Compound; Space group; System; Functional; Result; measured
hexagonal Si₂V; -; -; DFT-r2SCAN; "cell parameter a 4.532 Å; unit cell dimension c 6.321 Å; ρ 4.746 g/cm³; nearest-neighbor distance averaged over all atoms 2.472 Å; closest interatomic contact involving vanadium 2.489 Å"; a = 4.573, c = 6.374 Å (C40, single crystal, single-crystal X-ray diffraction), density 4.7 g/cm³ (hexagonal)
CoLa₂NiRh₂; C2/m, #12; +1.6% uniaxial strain along [010]; DFT-r2SCAN; "cell parameter a 8.836 Å; length of lattice vector b 5.590 Å; unit cell dimension c 5.137 Å; ρ 9.578 g/cm³; nearest-neighbor distance averaged over all atoms 2.705 Å; shortest bond length from Co to its first coordination sphere 2.569 Å"; -
skippenite (Bi₂Se₂Te); R3̄m, #166; -; r2SCAN+D3(BJ); "cell parameter a 4.234 Å; unit cell dimension c 29.79 Å; ρ 7.578 g/cm³; nearest-neighbor distance averaged over all atoms 2.942 Å; shortest bond length from Se to its first coordination sphere 2.870 Å; maximum distance from Se to its first-shell neighbors 2.870 Å"; a = 4.183, c = 29.12 Å (skippenite), density 7.94 g/cm³ (tetradymite structure, from X-ray cell)
HfTaNbC2; Imm2; -1% biaxial strain in the (001) plane; DFT-r2SCAN; "cell parameter a 3.185 Å; length of lattice vector b 4.309 Å; unit cell dimension c 9.909 Å; ρ 11.63 g/cm³; nearest-neighbor distance averaged over all atoms 2.186 Å; shortest bond length from Ta to its first coordination sphere 2.163 Å"; -